We ran harmonic transition-state theory on rev-vdW-DF2 on the surface reaction MoO(OH)(ads) + H(ads) → MoO(ads) + H2O(ads) on Si-terminated hexagonal MoSi2(10-11) (remark: this method missed its lab check on barriers; the barrier may be far too high, as the path may not begin at the reactant's lowest pose; only an estimate, as no saddle converged) and found that its log10(kf/s⁻¹) at 200 °C, per site at unit coverages is -8.9, its log10(kf/s⁻¹) at 300 °C, per site at unit coverages is -4.5, its log10(kf/s⁻¹) at 400 °C, per site at unit coverages is -1.4 and its log10 of the reverse rate coefficient in s⁻¹ per surface site at 300 °C, for unit coverages of the reacting species is 8.0.
We ran harmonic transition-state theory on optB88-vdW//rev-vdW-DF2 on the reaction MoH2Cp2* → MoHCp2* + H* on Mo(110) precovered with 4.6 NH per nm² (supercell area of 1.75 nm²) (remark: the same calculation in rev-vdW-DF2 missed its lab check on clean surfaces' barriers; may be too fast, as any rise to the separated fragments isn't counted) and found that its 200 °C forward rate constant, log10(k/s⁻¹) is 11.7, its 300 °C forward rate constant, log10(k/s⁻¹) is 12.0, its 400 °C forward rate constant, log10(k/s⁻¹) is 12.2 and its log10 of the reactive sticking probability at 300 °C, assuming no blocking by the layer is 0.0.
We ran harmonic transition-state theory on optB88-vdW//rev-vdW-DF2 on the step in which adsorbed RhH(PF3)2 and adsorbed H react to give adsorbed Rh(PF3)2 and adsorbed H2 on Al/Rh-terminated RhAl(110) (remark: the same calculation in rev-vdW-DF2 missed its lab check on barriers; a much lower path may exist; only an estimate, as no saddle converged) and found that its log10(kf/s⁻¹) at 200 °C, per site at unit coverages is -5.1, its log10(kf/s⁻¹) at 300 °C, per site at unit coverages is -2.1, its log10(kf/s⁻¹) at 400 °C, per site at unit coverages is 0.0 and its log10 of the reverse rate coefficient in s⁻¹ per surface site at 300 °C, for unit coverages of the reacting species is -0.5.
We ran harmonic transition-state theory on RPBE//rev-vdW-DF2 on loss of one Cl atom from adsorbed TiCl4 to the surface, forming TiCl3* and Cl*, on Al-terminated Al3Ti(110) and found that its 200 °C forward rate constant, log10(k/s⁻¹) is 9.2, its 300 °C forward rate constant, log10(k/s⁻¹) is 9.9, its 400 °C forward rate constant, log10(k/s⁻¹) is 10.4, its log10 of the reverse rate coefficient in s⁻¹ per surface site at 300 °C, for unit coverages of the reacting species is 10.9 and its base-10 logarithm of the reactive sticking coefficient at 300 °C is 0.0.